Crystal & Space group & System & Method & Remark & ε(0/-) − Ev [eV] & Ec − ε(0/-) [eV] \\
\hline
BN & F-43m & Si on B's site, net spin 1 μB at charge 0 and 0 μB at charge -1 & DD-r2SCAN & one charge is never the lowest (negative U) & 6.00 & 0.68 \\